Calculations on Ti on the Ge site (Ti(Ge)) in TiGeO4 in Cmmm, orthorhombic with r2SCAN with HSE06 band edges yield an ε(+1/0) − Ev of 0.08 eV and an Ec − ε(+1/0) of 2.81 eV.